{"formula": "Ga3P2As", "sg": "P3m1", "case": "at the lattice parameters of In3P2As", "xc": "PBE", "mean NN distance [Å]": 2.582, "average distance from the Ga site to its 4 nearest neighbors [Å]": 2.614}
{"formula": "vacancy-ordered double perovskite Rb2PtCl6", "case": "at the lattice parameters of Cs2PtCl6", "xc": "PBEsol", "mean NN distance [Å]": 2.609, "average distance from the Rb site to its 12 nearest neighbors [Å]": 3.612}
{"formula": "NiPt", "sg": "P-6m2", "case": "[0001] axis strained by +3.6%, remaining dimensions unchanged", "xc": "PBEsol", "mean NN distance [Å]": 2.664, "shortest Pt–neighbor distance in the first coordination shell [Å]": 2.664, "largest Pt–ligand distance in the first coordination shell [Å]": 2.682}
{"formula": "siderite (FeCO3)", "case": "(0001) biaxial strain, ε∥ = +1.6%, ε⊥ = 0", "xc": "PBEsol", "mean NN distance [Å]": 1.465, "shortest Fe–neighbor distance in the first coordination shell [Å]": 2.141, "largest Fe–ligand distance in the first coordination shell [Å]": 2.141}
{"formula": "LaTaO4", "sg": "P-4m2", "case": "at the lattice parameters of LuTaO4", "xc": "PBEsol", "mean NN distance [Å]": 2.140, "average distance from the La site to its 4 nearest neighbors [Å]": 2.325}
{"formula": "WS2", "case": "freestanding sheet, under an in-plane biaxial strain of +2%", "xc": "PBEsol", "mean NN distance [Å]": 2.413, "thickness t measured between outermost atomic centres [Å]": 3.092, "shortest W–neighbor distance in the first coordination shell [Å]": 2.413, "largest W–ligand distance in the first coordination shell [Å]": 2.413}
{"formula": "TiTe2", "case": "sheet", "xc": "PBEsol", "mean NN distance [Å]": 2.746, "thickness t measured between outermost atomic centres [Å]": 3.501, "unit cell dimension a [Å]": 3.663, "average distance from the Ti site to its 6 nearest neighbors [Å]": 2.746}
{"formula": "PdNi3Ag2Sn2", "sg": "Pm", "case": "+1.5% biaxial strain in the (010) plane, other dimensions held", "xc": "PBE", "mean NN distance [Å]": 2.703, "shortest Pd–neighbor distance in the first coordination shell [Å]": 2.738, "largest Pd–ligand distance in the first coordination shell [Å]": 3.217}
{"formula": "CoRh", "sg": "C2/m", "case": "at the lattice parameters of RuRh", "xc": "PBE", "mean NN distance [Å]": 2.643, "average distance from the Co site to its 12 nearest neighbors [Å]": 2.690}
{"formula": "MoPtS4", "case": "freestanding sheet", "xc": "PBEsol", "mean NN distance [Å]": 2.392, "thickness t measured between outermost atomic centres [Å]": 3.257, "unit cell dimension a [Å]": 3.203, "lattice constant b [Å]": 5.692, "average distance from the Pt site to its 6 nearest neighbors [Å]": 2.477}
{"formula": "Ca2Ag3Ga3", "sg": "Pm", "case": "(010) biaxial strain, ε∥ = +3%, ε⊥ = 0", "xc": "PBE", "mean NN distance [Å]": 2.915, "shortest Ca–neighbor distance in the first coordination shell [Å]": 3.227, "largest Ca–ligand distance in the first coordination shell [Å]": 4.000}
{"formula": "NiAs-type NbS", "sg": "P6_3/mmc", "case": "(0001) biaxial strain, ε∥ = +3%, ε⊥ = 0", "xc": "r2SCAN", "mean NN distance [Å]": 2.566, "shortest Nb–neighbor distance in the first coordination shell [Å]": 2.566, "largest Nb–ligand distance in the first coordination shell [Å]": 2.566}
{"formula": "Y3In5N8", "sg": "Cmm2", "case": "at the lattice parameters of Y3Sc5N8", "xc": "LDA", "mean NN distance [Å]": 2.269, "average distance from the In site to its 6 nearest neighbors [Å]": 2.285}
{"formula": "monoclinic KO3Cl", "case": "[100], [010] shear strain component = +2.25%", "xc": "PBEsol", "mean NN distance [Å]": 1.752, "shortest K–neighbor distance in the first coordination shell [Å]": 2.767, "largest K–ligand distance in the first coordination shell [Å]": 3.186}
{"formula": "Cd2SeSO8", "sg": "Pm", "case": "(001) biaxial strain, ε∥ = +2%, ε⊥ = 0", "xc": "PBE", "mean NN distance [Å]": 1.709, "shortest O–neighbor distance in the first coordination shell [Å]": 1.475, "largest O–ligand distance in the first coordination shell [Å]": 1.696}
{"formula": "GaAlNAs", "sg": "Pmm2", "case": "at the lattice parameters of GaAlNP", "xc": "PBE", "mean NN distance [Å]": 2.073, "average distance from the As site to its 4 nearest neighbors [Å]": 2.350}
{"formula": "HfB2", "sg": "P6/mmm", "case": "at the lattice parameters of AlB2", "xc": "PBEsol", "mean NN distance [Å]": 1.947, "average distance from the Hf site to its 12 nearest neighbors [Å]": 2.378}
{"formula": "InVP2Br2", "sg": "P-6m2", "case": "[1-100] axis strained by -3%, remaining dimensions unchanged", "xc": "PBE+D3(BJ)", "mean NN distance [Å]": 2.596, "shortest V–neighbor distance in the first coordination shell [Å]": 2.364, "largest V–ligand distance in the first coordination shell [Å]": 2.374}
{"formula": "FePdNi", "sg": "Imm2", "case": "[010] axis strained by -3%, remaining dimensions unchanged", "xc": "PBEsol", "mean NN distance [Å]": 2.488, "shortest Fe–neighbor distance in the first coordination shell [Å]": 2.450, "largest Fe–ligand distance in the first coordination shell [Å]": 2.809}
{"formula": "ScGaN2", "sg": "R-3m", "case": "at the lattice parameters of ScAlN2", "xc": "PBEsol", "mean NN distance [Å]": 2.122, "average distance from the Ga site to its 6 nearest neighbors [Å]": 2.108}
{"formula": "BaCaNb2O6", "sg": "P4/mmm", "case": "-3% biaxial strain in the (001) plane, other dimensions held", "xc": "PBEsol", "mean NN distance [Å]": 2.127, "shortest Nb–neighbor distance in the first coordination shell [Å]": 1.956, "largest Nb–ligand distance in the first coordination shell [Å]": 2.060}
{"formula": "HfTaSn2S8", "case": "freestanding sheet, under an in-plane biaxial strain of -1.5%", "xc": "PBEsol", "mean NN distance [Å]": 2.493, "thickness t measured between outermost atomic centres [Å]": 3.069, "shortest Hf–neighbor distance in the first coordination shell [Å]": 2.515, "largest Hf–ligand distance in the first coordination shell [Å]": 2.557}
{"formula": "FeCo5", "sg": "P2/m", "case": "[010], [001] shear strain component = +2.4%", "xc": "PBEsol", "mean NN distance [Å]": 2.428, "shortest Fe–neighbor distance in the first coordination shell [Å]": 2.454, "largest Fe–ligand distance in the first coordination shell [Å]": 2.506}
{"formula": "MgAuSn", "sg": "F-43m", "case": "at the lattice parameters of MgCuSn", "xc": "PBEsol", "mean NN distance [Å]": 2.664, "average distance from the Au site to its 8 nearest neighbors [Å]": 2.664}
{"formula": "ZrMnAu", "sg": "C2/m", "case": "(010) biaxial strain, ε∥ = -3%, ε⊥ = 0", "xc": "PBEsol", "mean NN distance [Å]": 2.646, "shortest Au–neighbor distance in the first coordination shell [Å]": 2.640, "largest Au–ligand distance in the first coordination shell [Å]": 3.032}
{"formula": "Zr6AgGa2", "sg": "P-62m", "case": "at the lattice parameters of Zr6CoGa2", "xc": "PBE", "mean NN distance [Å]": 2.835, "average distance from the Ag site to its 6 nearest neighbors [Å]": 2.758}
{"formula": "2H-CuGaO2", "case": "(0001) biaxial strain, ε∥ = -1.5%, ε⊥ = 0", "xc": "PBE", "mean NN distance [Å]": 1.899, "shortest Cu–neighbor distance in the first coordination shell [Å]": 1.865, "largest Cu–ligand distance in the first coordination shell [Å]": 1.865}
{"formula": "Hf2Sn3O10", "sg": "Cmmm", "case": "at the lattice parameters of Ti2Sn3O10", "xc": "PBE", "mean NN distance [Å]": 2.039, "average distance from the Hf site to its 6 nearest neighbors [Å]": 2.054}
{"formula": "RuRh", "sg": "P2/m", "case": "on the lattice of RuCo", "xc": "PBE", "mean NN distance [Å]": 2.565, "average distance from the Rh site to its 12 nearest neighbors [Å]": 2.591}
{"formula": "Fe3Co3Ni4", "sg": "P4mm", "case": "[001] axis strained by +2%, remaining dimensions unchanged", "xc": "PBE", "mean NN distance [Å]": 2.491, "shortest Fe–neighbor distance in the first coordination shell [Å]": 2.495, "largest Fe–ligand distance in the first coordination shell [Å]": 2.573}
{"formula": "VSeTe", "case": "freestanding sheet, at the lattice parameters of MoSeTe", "xc": "PBE", "mean NN distance [Å]": 2.567, "thickness t measured between outermost atomic centres [Å]": 3.567, "average distance from the V site to its 6 nearest neighbors [Å]": 2.605}
{"formula": "GaAlN2", "sg": "P3m1", "case": "[1-100] axis strained by +3.6%, remaining dimensions unchanged", "xc": "PBE", "mean NN distance [Å]": 1.941, "shortest N–neighbor distance in the first coordination shell [Å]": 1.919, "largest N–ligand distance in the first coordination shell [Å]": 2.001}